Calculated properties

Task: estimate the DFT-r2SCAN result for AuLaO2 in R-3m (at 10 GPa).
Answer: V/N 17.9 Å3/atom

Q: What does DFT-PBEsol give for C2N3Zr5 in I4/mmm?
A: The electronic DOS in a window of about ±0.2 eV centered on the Fermi energy is 0.269 states/eV per atom.

Q: What does revTPSS give for Ni3Pd in Pmmm?
A: The theoretical Eg is 0.00 eV.

Task: estimate the GFN1-xTB (tight binding) result for AsB in P6_3/mmc (+4.5% uniaxial strain along [11-20], other dimensions held).
Answer: lowest Γ-point phonon frequency excluding acoustic modes (imaginary reported as negative) -171.0 cm⁻¹